Calculated properties

PBE gives GeSiO<sub>4</sub> (No. 4) an electron effective mass m* of 0.59 m_e.
PBE+D3(BJ) gives In3GaSe3S (P3m1) (+0.8% uniaxial strain along [11-20]) an electron effective mass m* of 0.08 m_e.
PBEsol+U gives the magnesium mercury zinc telluride MgHgZnTe<sub>3</sub> (No. 44) (uniaxial strain ∥ [010]: -1%) an electron effective mass m* of 0.07 m_e.
PBEsol predicts that the barium calcium zirconium oxide BaCaZr<sub>2</sub>O<sub>6</sub> (No. 123) (constrained to the SrCaZr<sub>2</sub>O<sub>6</sub> lattice) has an electron effective mass m* of 0.47 m_e.
PBEsol gives MgPb<sub>5</sub>Se<sub>3</sub>Te<sub>3</sub> (No. 156) an electron effective mass m* of 0.38 m_e.
PBE predicts that the indium gallium aluminum nitride In<sub>2</sub>GaAl<sub>5</sub>N<sub>8</sub> (No. 156) has an electron effective mass m* of 0.23 m_e.
r2SCAN predicts that the magnesium zirconium tin oxide Mg<sub>4</sub>ZrSnO<sub>8</sub> (No. 10) has an electron effective mass m* of 0.48 m_e.
PBE gives BaSrTi2O6 (Cm) (+1.8% shear strain between [100] and [010]) an electron effective mass m* of 0.91 m_e.
r2SCAN predicts that a freestanding sheet of gallium(II) sulfide (GaS) has an electron effective mass m* of 0.51 m_e.
r2SCAN predicts that CsKNb2O6 (P4/mmm) has an electron effective mass m* of 0.42 m_e.
PBE predicts that K3Cl2Br (P-3m1) (-1% biaxial strain in the (0001) plane) has an electron effective mass m* of 0.39 m_e.
PBE gives the indium scandium nitride InScN<sub>2</sub> (No. 156) an electron effective mass m* of 0.20 m_e.
mBJ gives the potassium tin arsenide K<sub>5</sub>SnAs<sub>3</sub> (No. 14) (-0.5% equibiaxial strain in (001)) an electron effective mass m* of 0.39 m_e.
PBE predicts that silica (SiO<sub>2</sub>) (No. 33) (shear strain of +2.25% between the [100] and [010] directions) has an electron effective mass m* of 0.55 m_e. As measured, SiO2 (amorphous) has an electron mass of 0.5 m_e (film, tunnelling effective mass, thermally grown thin oxide, Fowler-Nordheim tunnelling).
PBEsol predicts that the barium strontium zirconium oxide BaSrZr<sub>2</sub>O<sub>6</sub> (No. 25) (uniaxial strain ∥ [001]: +1.5%) has an electron effective mass m* of 0.59 m_e.
PBE gives Li<sub>5</sub>PS<sub>4</sub>Cl<sub>2</sub> (No. 38) (+1% equibiaxial strain in (001)) an electron effective mass m* of 1.29 m_e.
optB88-vdW gives LaOH (No. 70) an electron effective mass m* of 0.57 m_e.
PBE gives LaSnAlTiO<sub>6</sub> (No. 216) an electron effective mass m* of 1.41 m_e.
r2SCAN predicts that the cadmium zinc sulfide CdZn<sub>4</sub>S<sub>5</sub> (No. 156) (+2% equibiaxial strain in (0001)) has an electron effective mass m* of 0.21 m_e.
mBJ gives Pb<sub>4</sub>SSe<sub>3</sub> (No. 44) an electron effective mass m* of 0.29 m_e.
r²SCAN+D3(BJ)-ATM gives CdSn2O3 (C2/m) (+1.2% uniaxial strain along [010]) an electron effective mass m* of 0.48 m_e.
r2SCAN predicts that zirconium germanate (ZrGeO<sub>4</sub>) (No. 166) (shear strain of +3.6% between the [1-100] and [0001] directions) has an electron effective mass m* of 0.73 m_e.
PBEsol predicts that cubic zinc indium sulfide (No. 227) has an electron effective mass m* of 0.12 m_e.
PBE predicts that SnSi<sub>2</sub>O<sub>6</sub> (No. 21) (under 12 GPa pressure) has an electron effective mass m* of 0.51 m_e.